Simulation summary

An O atom (of a hydroxyl; neighbours Zn at 1.96 Å (which has 4 O), In at 2.22 Å (5 O); H at 0.963 Å; 0.96 Å from the defect) at interstitial H (charge -1; as a hydroxyl; nearest metals Zn at 2.4 Å, In at 2.7 Å, Ga at 3.0 Å, Zn at 3.4 Å and Zn at 4.0 Å) in low-density amorphous structure of InGaZnO₄ at 4.75 grams per cubic centimetre was studied in HSE06 ΔSCF on r2SCAN geometries (remark: a learned potential made the glass; metals trap two of the electrons, and in HSE06 such forms are almost never as stable as charge +1; includes a lasting rearrangement of the glass; without the cell's charged background, about 0.2 eV higher per unit of positive charge), where its O 1s chemical shift in binding energy, referenced to the average of all O sites in the defect-free film equals 1.43 eV. An O atom (of a hydroxyl; neighbours Zn at 2.10 Å (which has 5 O), In at 2.23 Å (5 O), Ga at 2.30 Å (4 O); H at 0.970 Å; 0.97 Å from the defect) at interstitial H (charge -1; as a hydroxyl; nearest metals Zn at 2.5 Å, Ga at 2.5 Å, In at 2.7 Å, Ga at 2.8 Å and Ga at 2.8 Å) in amorphous In-Ga-Zn oxide (In:Ga:Zn = 2:2:1) was studied in r2SCAN ΔSCF (remark: a learned potential made the glass; metals trap two of the electrons, and in HSE06 such forms are almost never as stable as charge +1; without the cell's charged background, about 0.2 eV higher per unit of positive charge), where its O 1s chemical shift in binding energy, referenced to the average of all O sites in the defect-free film equals 1.11 eV. An O atom (neighbours Ga at 1.83 Å (which has 4 O), Ga at 1.92 Å (6 O), Ga at 1.97 Å (5 O); 2.5 Å from the defect) at interstitial H (charge -1; as H on metal; nearest metals Ga at 1.6 Å, Ga at 2.0 Å, Ga at 2.7 Å, Ga at 2.8 Å and Ga at 3.2 Å) in non-crystalline Ga₂O₃ was studied in r2SCAN ΔSCF (remark: not checked against measurements; a learned potential made the glass; usually not the lowest form at this charge; without the cell's charged background, about 0.2 eV higher per unit of positive charge), where its O 1s chemical shift in binding energy, referenced to the average of all O sites in the defect-free film equals -0.10 eV. Within PBEsol ΔSCF on r2SCAN+rVV10 geometries, an O atom (in CH3O3S; bonded to S; accepting 2 H bonds from O) of the adsorbed product of the step OH* + MeSO3H → O3SMe* + H2O on SiO₂(101) (α-cristobalite, single SiOH: 4.9 nm⁻²) (adsorbed at a surface density of 0.61 × 10¹⁴ per cm²) (remark: not checked against measurements; the product may have lower forms) is found to have an O 1s XPS chemical shift from O bound to S in gas-phase methanesulfonic acid (MSA) of -0.06 eV. Within HSE06 ΔSCF, an O atom (bonded to 1 Si at 1.62 Å and 3 Hf at 2.19 to 2.79 Å; 1.9 Å into the amorphous HfO2 from the SiO2/HfO2 interface nearest the channel's upper face) in a stack of HfO2/SiO2 on Si(001) (model 2) (remark: atoms' shifts narrowly missed their lab check; one small model of the interface; includes this model's interface dipole) is found to have an O 1s core-level shift (CLS) from the average BE inside the amorphous SiO₂ covering the channel's upper face of -0.71 eV. A Te-for-O substitution in m-HfO₂ (charge 0, on the O site with 3 Hf at 2.04 to 2.14 Å, atom: O with 4 Hf at 2.03 to 2.27 Å, 4.4 Å from the defect) was studied in r2SCAN ΔSCF (remark: such values missed their lab check), where its ΔEB(O 1s) relative to the same site in the perfect lattice equals 0.40 eV, its O 1s core-level binding energy shift relative to the average over O sites in the perfect crystal equals 0.64 eV, its initial-state O 1s binding-energy shift with respect to the corresponding site in the pristine crystal equals 0.37 eV and its screening contribution to the O 1s binding-energy shift with respect to the corresponding site in the pristine crystal equals 0.03 eV. Within r2SCAN ΔSCF, the O atom (of those within 4 Å) whose 1s level changes most at interstitial H (charge -1) in amorphous phase of In-Ga-Zn-O with 2:1:3 cation stoichiometry (remark: not checked against measurements; a learned potential made the glass; without the cell's charged background, about 0.2 eV higher per unit of positive charge; some sites aren't minima in HSE06; some sites include a lasting rearrangement of the glass; most sites probably have a lower form) is found to have an O 1s ⟨ΔEb⟩ over 8 sites (zero at the mean O binding energy of the film without defects) of -0.19 eV, an Eb(O 1s, lowest of 8 sites) − Eb(O 1s, defect-free film mean) of -0.55 eV and an O 1s core-level shift (CLS) from the mean O 1s BE of the defect-free film, maximum across 8 sites of 0.34 eV. Within HSE06 ΔSCF on r2SCAN geometries, an O atom (of a hydroxyl; neighbours Zn at 2.10 Å (which has 4 O), In at 2.16 Å (6 O), In at 2.25 Å (6 O); H at 0.989 Å; 0.99 Å from the defect) at interstitial H (charge +1; as a hydroxyl; nearest metals Zn at 2.4 Å, Zn at 2.5 Å, Ga at 2.6 Å, In at 2.7 Å and In at 2.8 Å) in amorphous phase of In-Ga-Zn-O with 4:2:3 cation stoichiometry (remark: a learned potential made the glass; without the cell's charged background, about 0.2 eV higher per unit of positive charge) is found to have an O 1s chemical shift in binding energy, referenced to the average of all O sites in the defect-free film of 1.20 eV.